Calculated properties

InTaS₄ (space group No. 14) by r²SCAN+rVV10 => crystallographic density Dx 5.46 g/cm3, energy relative to competing phases 38 meV/atom, cohesive energy (E_coh) 4.79 eV atom⁻¹
FeIn₂AlO₆ (space group No. 187) by r²SCAN+U => crystallographic density Dx 5.98 g/cm3, energy relative to competing phases 27 meV/atom
Na₃CrO₄ (space group No. 31) by r²SCAN+U => modulus of rigidity (G) 16 GPa, Young modulus 44 GPa
MgTaN2 (space group P63/mmc) by r2SCAN meta-GGA => V/N 10.3 Å³/atom
AgSbO₃ (space group No. 12) by r2SCAN meta-GGA => crystallographic density Dx 6.52 g/cm3, cohesive energy (E_coh) 3.93 eV atom⁻¹
Sc₄MgSi₂ (space group No. 72) by PET-OMat, harmonic, on a structure that the potential relaxed and DFT didn't => lowest Γ-point optical phonon frequency from a machine-learned potential (negative if imaginary) 40 1/cm, ω_max(Γ) (MLIP, no LO-TO splitting) 357 1/cm, lowest cell-doubling zone-boundary phonon frequency (MLIP, imaginary modes shown as negative) 19 1/cm, frequency of the most unstable phonon mode with a machine-learned interatomic potential (negative, or 0 if all modes are stable) 0 1/cm, upper limit of the phonon spectrum predicted by an ML potential 357 1/cm, average phonon frequency from a machine-learning interatomic potential 205 1/cm
Mo3C2 (space group Fddd) by r2SCAN meta-GGA => net spin moment 0.00 μ_B/atom
Cd3CoCr8S16 (space group P63mc), (10-10) surface by r2SCAN meta-GGA => surface energy per unit area 1.12 J m⁻²
ScAgC (space group P-1) by r2SCAN meta-GGA => E_form -0.36 eV atom⁻¹
VMoC₂ (space group No. 166) by r2SCAN meta-GGA => maximum local magnetic moment 0.58 μ_B, magnetization 0.03 T, spin polarization ratio at the Fermi energy (absolute value) 15 %
Bi₂HgSe₄ (space group No. 166) by r²SCAN+rVV10 => V/N 27.3 Å³/atom
LiPN₂ (space group No. 92) by r2SCAN meta-GGA => E_form -0.95 eV atom⁻¹